compound  system  functional  distance from the Re atom to its nearest neighbour, N (charge -4) [Å]  displacement of the Re atom from the lattice site (charge -4) [Å]  displacement of the Re atom from the lattice site (charge -5) [Å]
alpha-Si3N4  point defect Re_Si, Wyckoff position 6c, coordinated by 4 N at an average distance of 1.74 Å  HSE06 hybrid DFT  1.80  1.01  0.92